First-principles data

Task: estimate the r²SCAN on r²SCAN+rVV10 geometries result for a surface Ru atom (bonded to 9 Ru, and to F of the adsorbate; level with the adsorbate-free surface's top heavy atom; one of 9 alike) beside reacted ClF3 (split into Cl (on Ru) and 3 × F (on Ru)) on bare Ru(0001) surface (areal coverage of 0.99 per square nanometer) (remark: other products may be lower).
Answer: atoms-in-molecules (AIM) charge on Ru in the ground state 0.17 e, Bader charge of Ru with the core hole (hole charge included) -0.12 e and range of initial-state Ru 3d5/2 core-level shifts among like atoms (max − min) 0.07 eV

Q: What does HISS give for interstitial Nb in diamond cubic Si (Fd-3m) (net spin 3 μB at charge +2 and 2 μB at charge +1) (remark: this method missed its lab check)?
A: The (2+/1+) CTL above the VBM is 0.44 eV and the (2+/1+) CTL below the CBM is 0.98 eV.
As measured, Si (Fd-3m) has a defect level above the valence band of 0.18 eV (single crystal, for Nb, double donor, interstitial, DLTS).

Q: What does rev-vdW-DF2//r²SCAN+rVV10 give for the reaction O-H* + MoO2Cl2 → O-MoO2Cl* + HCl at a full inhibitor layer of (dimethylamino)trimethylsilane (bound by SiMe3(NMe2) + H* → SiC3H9* + C2H7N; 2.7 per nm²) on a-Al2O3 (7.2 OH/nm²) (1.11 nm² of surface per supercell) (remark: not checked against measurements; one patch of a glass that a learned potential made; the slab has a lower form)?
A: The TS energy relative to separated reactants is 0.38 eV, the ΔE‡ (from the adsorbed state) is 0.89 eV, the reaction energy to the adsorbed products, relative to the separated reactants is 0.30 eV and the ΔE_rxn (separated reactants → separated products) is 0.19 eV.

Q: What does r2SCAN give for a 180° domain wall on the (100) plane of Pca2_1 Hf0.5Zr0.5O2 (with the tetragonal pattern reversed and the polar layers in register, cations ordered in planes that alternate along c) (remark: not checked against measurements)?
A: The EDW is 272.9 mJ/m², the domain-wall migration barrier for a one-step move of the whole wall, oxygen crossing the cation plane is 33.4 mJ/m² and the ΔP_wall, oxygen crossing the cation plane is 137.3 μC/cm².

Q: What does r²SCAN with a full core hole give for an O atom (neighbours Zn at 1.97 Å (which has 4 O), In at 2.12 Å (6 O), In at 2.16 Å (6 O), Zn at 2.22 Å (5 O)) in amorphous In-Zn-O with In:Zn = 1:1 (melt-quench model no. 2, without defects, 1 eV smearing, energy calibration from the experimental ZnO peak position) (remark: such values missed their lab check; a learned potential made the glass)?
A: The oxygen K-edge photoabsorption onset (defined by σ reaching 0.25 Mb) is 531.77 eV, the O K-edge XAS centroid (528–548 eV) is 538.23 eV, the O K-edge XANES peak energy (peak 1 of 2) is 533.8 eV and the E_peak (O K-edge XAS, 2nd of 2 peaks) is 538.7 eV.

Task: estimate the LAK with a full core hole on r²SCAN geometries result for an O atom (neighbours Zn at 2.02 Å (which has 5 O), In at 2.12 Å (5 O), In at 2.19 Å (6 O), In at 2.23 Å (6 O); 2.54 Å from the defect) at an O vacancy (charge 0; the missing O was bonded to 4 In; nearest metals In at 1.7 Å, In at 2.3 Å, In at 2.6 Å, In at 2.7 Å and Ga at 3.4 Å) in a-InGaZnO (In:Ga:Zn = 10:1:1) (1 eV broadening, energies calibrated against the measured ZnO peak) (remark: such values missed their lab check; a learned potential made the glass; it may ionize in a larger cell).
Answer: oxygen K-edge photoabsorption onset (defined by σ reaching 0.25 Mb) 531.31 eV, O K-edge XAS centroid (528–548 eV) 538.40 eV, O K-edge XANES peak energy (peak 1 of 3) 534.6 eV, E_peak (O K-edge XAS, 2nd of 3 peaks) 539.6 eV and hν at O K-edge XAS peak 3 of 3 544.3 eV

Q: What does one-shot HSE06 on r²SCAN+rVV10 orbitals and geometries give for a vacuum-separated HfO2 (001) slab containing 6 cation planes and constructed from the non-centrosymmetric orthorhombic structure (space group Pca2_1) (polar axis [001], 2 H2O added to each side of the 26 Å² surface cell, positive and negative refer to the as-cut polarization) (remark: not checked against measurements; the film left that phase as it relaxed, and what it became depends on the search; sensitive to the arrangement of H; the k-mesh can miss a band edge)?
A: The ionization potential E_vac − E_VBM at the positively polarized surface is 7.78 eV, the ionization energy of the negative polar surface is 7.78 eV, the electron affinity of the positive polar surface is 1.92 eV, the P− surface electron affinity is 1.91 eV and the theoretical E_gap (counting any surface states) is 5.9 eV.

Task: estimate the r2SCAN result for substitutional Hg in carbon (Fd-3m) (most favourable atomic arrangement for each defect charge).
Answer: defect relaxation volume in charge state -1 at EF = E_VBM 17.6 Å3, V_rel (q = -1, EF = CBM) 16.8 Å3, linear strain dependence of the formation energy under in-plane biaxial tension on (001), defect charge -1, Fermi level pinned at the valence band edge -884 meV/%, strain derivative of the defect formation energy for uniaxial stress along [110] (tensile strain positive), charge state -1, EF at the VBM, minimum over defect orientations -482 meV/% and strain coefficient of the formation energy (tension positive) for uniaxial loading along [110] with free lateral relaxation, most positive over orientations, charge -1, Fermi level at EV -390 meV/%

Q: What does HSE06 + Boltzmann transport with a constant relaxation time give for Re7B3 (P63mc) (relaxed using the r2SCAN functional) (remark: the same calculation in r2SCAN missed its lab check on Hall coefficients for a constant mean free path; a component's sign depends on the scattering that is assumed)?
A: The 295 K ordinary Hall coeff. (low field, B along a, − for electrons, + for holes) is -0.917 ×10⁻¹⁰ m³/C, the weak-field ordinary Hall constant at 295 K for a c-axis field (positive if hole-like) is -4.65 ×10⁻¹⁰ m³/C and the direction-averaged ordinary low-field Hall coefficient RH at 295 K (negative for electrons) is -2.16 ×10⁻¹⁰ m³/C.

Q: What does HSE06 on r²SCAN geometries give for a Ga atom (with a share of the trapped electrons; neighbours O at 2.02, 2.06 and 2.12 Å; nearest metal Ga at 2.85 Å; 3.99 Å from the defect) at interstitial H (charge -1; as a hydroxyl; nearest metals Zn at 2.4 Å, Ga at 2.5 Å, Zn at 2.6 Å, Ga at 2.7 Å and Zn at 2.7 Å) in a-InGaZnO (In:Ga:Zn = 1:2:1) (remark: such values missed their lab check; a learned potential made the glass; it may ionize in a larger cell; metals trap two of the electrons, and in HSE06 such forms are almost never as stable as charge +1)?
A: The gallium-71 quadrupolar coupling C_Q is -21.6 MHz and the electric field gradient asymmetry parameter is 0.65.

Task: estimate the r²SCAN with HSE06 band edges + a polaron self-interaction correction result for Sr on the In site in indium gallium zinc oxide (R3m) (remark: may be too deep; the host's gap may be too narrow; this method missed its lab check).
Answer: (0/1-) CTL above the VBM 0.69 eV and (0/1-) CTL below the CBM 2.33 eV

Q: What does HISS give for interstitial H near the interface of amorphous Al2O3 on amorphous InGaZnO4 (0.1 Å into the amorphous Al2O3 from interface 2, bonded to 1 O at charge +1, bonded to 1 Ga at charge -1, Fermi level at the VBM of amorphous InGaZnO4, against H2 molecules) (remark: one site in one model; the H stays a proton, with its electrons on the stack's own atoms; not checked against measurements)?
A: The E_f (q = 0) is 1.80 eV.

Q: What does HSE06 on r²SCAN geometries give for an O atom (neighbours Zn at 1.91 Å (which has 4 O), Zn at 1.95 Å (4 O), Zn at 2.08 Å (5 O), In at 2.15 Å (5 O); 4.81 Å from the defect) at interstitial H (charge 0; as H on metal; nearest metals Zn at 1.7 Å, Zn at 1.7 Å, Zn at 2.6 Å, Zn at 3.3 Å and Ga at 3.4 Å) in a-InGaZnO (In:Ga:Zn = 1:3:6) (remark: a learned potential made the glass; the structure isn't a minimum in HSE06; this form is never the stable one in HSE06)?
A: The s-orbital spin population in the atom's PAW sphere is 0.003 electrons and the α minus β p-electron population in the atom's PAW sphere is 0.091 electrons.

Task: estimate the r²SCAN+rVV10 result for neodymium-doped AlN, hexagonal BN-like polymorph with planarity enforced, 33.3% cation-site doping (zero external stress, random alloy modelled by one Al32Nd16N48 SQS).
Answer: mean Bader charge on Al atoms 2.47 e, mean Bader charge on Nd atoms 1.85 e and mean Bader charge on N atoms -2.26 e

Q: What does B2GP-PLYP-D3(BJ)//ωB97X-D3(BJ) give for the gas-phase dissociative electron attachment e⁻ + InMe(SiH3) → In(SiH3)⁻ + CH3 (remark: not checked against measurements)?
A: The 0 K thermochemical limit for the reaction is 0.50 eV.

Q: What does rev-vdW-DF2 give for HCOOH* → HCOO* + H* on Rh(111) precovered with 9.9 CO/nm² (slab area 1.01 × 10⁻¹⁴ cm² per cell) (remark: this method missed its lab check on clean surfaces' barriers; the barrier may be too high, as the path starts above the reactants' lowest state)?
A: The activation barrier relative to the adsorbed reactant is 0.97 eV and the activation energy of the reverse reaction from the separately adsorbed products is 0.63 eV.

Q: What does r2SCAN give for Al on Au's site paired with one Au vacancy in AuAl (P21/m) (cell with β = 92°) (remark: this method missed its lab check on diffusion in compounds)?
A: The effective E_f of the defect in stoichiometric material at 300 °C is 1.45 eV.

Q: What does r²SCAN+rVV10 on rev-vdW-DF2 geometries give for an ordered monolayer of the carboxylic acid C13H23F3O2 (R-COOH → RCOO* + ½ H2, R = 12,12,12-trifluorododecyl) on bare Mo(110) (4.77 molecules per nm², 1 per cell) (remark: not checked against measurements)?
A: The WF of the uncoated surface is 4.76 eV.

Task: estimate the a collision-limit estimate on CCSD(T)//PBE0-D3(BJ) result for the gas-phase reaction AlCl2(hmds) → AlCl2 + hmds (hmds: bis(trimethylsilyl)amido) (remark: not checked against measurements).
Answer: log10 of the upper-bound first-order rate constant (s⁻¹) in the high-pressure limit at 200 °C -31.9, log10 of the upper-bound first-order rate constant (s⁻¹) in the high-pressure limit at 300 °C -22.7 and log10 of the upper-bound first-order rate constant (s⁻¹) in the high-pressure limit at 400 °C -16.3

Q: What does ωB97X-D3(BJ) give for gaseous NbF5(AsH3)⁻ (doublet, anion of: (arsine)pentafluoroniobium)?
A: The Nb partial atomic charge (Hirshfeld) is 0.68 e, the algebraically smallest Hirshfeld charge of an individual fluorine atom is -0.40 e, the maximum Hirshfeld partial charge among the F atoms is -0.32 e, the Hirshfeld charge on the arsine ligand is 0.11 e, the unpaired spin population on niobium from Hirshfeld analysis is 0.78 and the minimum stockholder (Hirshfeld) spin population at an individual F atom is 0.00.

Q: What does LDA give for gallium-doped Al0.75Sc0.25N, hexagonal BN-like polymorph with planarity enforced, 16.7% cation-site doping (zero external stress, random alloy modelled by one Al28Sc12Ga8N48 SQS) (remark: the same calculation in HSE06 missed its lab check)?
A: The theoretical E_gap (counting any defect levels) is 1.9 eV.

Q: What does PBE0-D3(BJ) give for gaseous ReI6 (remark: a species has a lower, rearranged form)?
A: The molecular dipole moment is 0.63 D, the ε_HOMO is -7.05 eV, the theoretical H-L gap is 1.70 eV, the zero-point vibrational energy is 8.5 kJ mol⁻¹, the standard-state entropy at 298 K is 541 J/(mol K) and the harmonic IR peak position of the most intense band is 179 cm-1.

Task: estimate the harmonic transition-state theory on RPBE//rev-vdW-DF2 result for the reaction Ir(acac)3* → Ir(CH3C(O)CC(CH3)O)(acac)2* + H* on Ir(111) precovered with 1.2 acac per nm² (1.61 nm² cell, acac: acetylacetonate) (remark: any barrier to entering the layer is left out; may be too fast, as any rise to the separated fragments isn't counted).
Answer: log10 of the unblocked reaction probability per gas-surface encounter at 300 °C (no blocking by the layer) -36.9

Q: What does B3LYP-D4/C-PCM give for the fourth transition state in the aqueous cleavage of the Si-Si bond of SiHF2-SiH3 (a cluster model of silicon) by F⁻ (3 further explicit waters, etchant at 1 mol/L, associative path; at this point: 2 H transfers)?
A: The d(Si–Si) for the bond to the leaving group is 6.046 Å and the magnitude of the imaginary wavenumber is 496 cm-1.

Task: estimate the r²SCAN+rVV10//rev-vdW-DF2 result for the surface reaction C2H5(ads) → CH3CH(ads) + H(ads) on the Mo/N-terminated (001) plane of β-Mo2N (remark: the same calculation in rev-vdW-DF2 missed its lab check).
Answer: activation barrier relative to the adsorbed reactant 0.67 eV

Task: estimate the ωB97M-V/C-PCM//B3LYP-D4 result for the Si-C bond-breaking step in the wet etch of Si(OSiH3)3-CH3 (low-k organosilicate glass cluster model) by aqueous F⁻ with NH4⁺ (reactants plus 3 explicit H2O, preformed etchant complex conc. 1 M, direct non-adduct route) (remark: this method missed its lab check; the change with temperature is unreliable).
Answer: per-bond log10 TST rate (rate in s⁻¹) for 1 M preassociated etchant at T = 80 °C -16.9

Q: What does HSE06 give for an O vacancy holding one H in amorphous In-Ga oxide (In:Ga = 1:1) (8-site average, local environment 1 In + 2 Ga) (remark: a learned potential made the glass; not checked against measurements; leaves out levels buried in the valence band; some of its traps are shallow in r2SCAN, and may ionise in a larger cell)?
A: The ε_def − E_CBM (occupied Kohn-Sham level), q = -1 is -1.12 eV.

Task: estimate the transition-state theory with Eckart tunneling on PW6B95-D3(BJ)//ωB97X-D3(BJ) result for the gas-phase reaction SiCl3(CH2CH2CH3) + Si(O)(OSiH3)3 → SiCl3(CH2CHCH3) + Si(OH)(OSiH3)3 (second reactant: a molecular model of a non-bridging oxygen, which is an Si-O radical; surface modeled: silica) (remark: not checked against measurements; a lower saddle may exist; overstated, as the saddle lies below the reactants).
Answer: log₁₀[k∞(100 °C)/(cm³ molec⁻¹ s⁻¹)] -13.7, log₁₀[k∞(200 °C)/(cm³ molec⁻¹ s⁻¹)] -14.5, log₁₀[k∞(300 °C)/(cm³ molec⁻¹ s⁻¹)] -15.0 and log₁₀[k∞(400 °C)/(cm³ molec⁻¹ s⁻¹)] -15.3

Task: estimate the rev-vdW-DF2//r²SCAN+rVV10 result for the reaction Co* + NH3(g) → Co(NH3)* at a top Co atom (originally bonded to 5 Cl) on CoCl2(10-14) facet (periodic surface cell, 1.49 nm² in area) (remark: not checked against measurements).
Answer: ligand-uptake reaction energy -1.02 eV

Task: estimate the a collision-limit estimate on ωB97M(2)//PBE0-D3(BJ) result for the gas-phase reaction La(NH2)3 → La(NH2)2 + NH2 (remark: not checked against measurements).
Answer: log10 of the upper-bound first-order rate constant (s⁻¹) in the high-pressure limit at 200 °C -24.0, log10 of the upper-bound first-order rate constant (s⁻¹) in the high-pressure limit at 300 °C -16.6 and log10 of the upper-bound first-order rate constant (s⁻¹) in the high-pressure limit at 400 °C -11.4

Q: What does rev-vdW-DF2 give for the decomposition of chemisorbed or physisorbed SiH3I to surface-bound SiH2I and H on Si/Ti-terminated Ti5Si3(0001) (remark: not checked against measurements; the program warned about an electronic state; an adsorbate has partly split)?
A: The energy change of the surface reaction, each species adsorbed on its own is -1.11 eV.

Task: estimate the scalar-relativistic r²SCAN result for an isolated pair of neutral Na and Cs atoms (lowest electronic state found, positive if the Cs end is positive).
Answer: μ at 0.6 Å separation 4.08 D, μ at 0.7 Å separation 4.98 D, μ at 0.8 Å separation 5.21 D, μ at 0.9 Å separation 4.83 D, μ at 1 Å separation 4.36 D and μ at 1.1 Å separation 4.02 D